Q: What does r2SCAN give for LiBe3B4N (space group P-6m2)?
A: The ΔH_f is -0.51 eV atom⁻¹.

Task: estimate the r2SCAN result for LiFe3AlSi3N8 (space group P-4).
Answer: ΔH_f -0.84 eV atom⁻¹

Task: estimate the perturbation theory (r²SCAN) result for K2Na2Sn2Sb2IBr (space group R3m) (temperature: 600, bands: hse06, carriers: electrons, doping: 19).
Answer: optical dielectric constant (AMSET input) 7.2

Task: estimate the HSE06 result for MgHgSi2As4 (space group I-4).
Answer: total magnetic moment per atom 0.00 μB per atom